single gas-phase pair of neutral H and Zn atoms, lowest-energy electronic solution found, vs. two non-interacting atoms by scalar-relativistic MP2 (remark: not checked against measurements) => V(r = 0.05 Å) 5921.0 eV, V(r = 0.07 Å) 3725.7 eV, V(r = 0.1 Å) 2194.0 eV, V(r = 0.125 Å) 1540.5 eV, V(r = 0.15 Å) 1132.9 eV, V(r = 0.2 Å) 660.6 eV
polar orthorhombic (Pca21) HfO<sub>2</sub> with La on 3.12% of the cation sites and Ta on 3.12% of the cation sites, all stresses relaxed to zero, one SQS model Hf<sub>30</sub>LaTaO<sub>64</sub>, homogeneous (not domain-wall) switching with polar and spacer layers swapped by r2SCAN+rVV10 (remark: this method missed its lab check; another path to the same state is lower; real films switch at far lower fields) => intrinsic switching field from the maximum slope of the energy path, forward 14.4 MV/cm, backward intrinsic coercive field (maximum-slope estimate from the switching path) 15.5 MV/cm
polar orthorhombic (Pca21) Hf<sub>0.5</sub>Zr<sub>0.5</sub>O<sub>2</sub> with Ca on 3.12% of the cation sites and compensating vacancies on 1.56% of the O sites, stress-free, single Zr<sub>16</sub>Hf<sub>15</sub>CaO<sub>63</sub> special quasirandom structure, collective polarization reversal through the Pbcm intermediate with oxygen crossing the cation planes by r2SCAN+rVV10 (remark: this method missed its lab check; real films switch at far lower fields) => intrinsic switching field from the maximum slope of the energy path, forward 16.6 MV/cm, backward intrinsic coercive field (maximum-slope estimate from the switching path) 16.6 MV/cm
interstitial F in amorphous InGaZnO4 of low density (5.24 g/cm³), mean over sites, Fermi level at the conduction band minimum, against ½F2 by DD-PBE0 (remark: a learned potential made the glass; not checked against measurements) => energy of formation for charge state -1 -3.84 eV
SiH<sub>2</sub> adsorbed on the Ru(10-15) surface by rev-vdW-DF2 (remark: some starts fell apart, so it may be short-lived) => Bader charge on the adsorbate (net) 0.09 e, Δφ on adsorption at 1.35 nm² per adsorbate 0.00 eV, wavenumber of the stiffest harmonic adsorbate mode 1419 cm-1
gas-phase reaction SeH(vinyl) → Se + C2H4 by CCSD(T)//PBE0-D3(BJ) (remark: not checked against measurements) => ΔrH(298 K) 154.6 kJ/mol
gas-phase ion-pair formation e⁻ + 4-MeOC6H4NH2 → C6H6NO⁺ (SMILES Nc1ccc([O])cc1) + CH3⁻ + e⁻, parent molecule: 4-methoxyaniline by r2SCAN-D4//ωB97X-D3(BJ) (remark: not checked against measurements) => 0 K thermochemical threshold energy 9.43 eV
In<sub>2</sub>O<sub>3</sub>:Si (Ia-3, 6.25% of In sites, [Si] = 1.9×10²¹ cm⁻³), periodic array of neutral dopants, site beside 6 O, at the undoped r2SCAN lattice, site symmetry -3 by DFT (r2SCAN) (remark: not checked against measurements; another form is close in energy, and other methods may prefer it) => (E<sub>F</sub> − E<sub>CBM</sub>)_SOC − (E<sub>F</sub> − E<sub>CBM</sub>)_noSOC for the rigid-band pristine host with the same number of electrons -0.002 eV